Simulation summary

Within r2SCAN meta-GGA, orthorhombic Mn5Pt6Ga (Immm) is found to have an absolute value of the spin moment μ_S at the Mn site (SOC included) of 4.02 μB and a total spin magnetization with SOC of 4.26 μB per formula unit.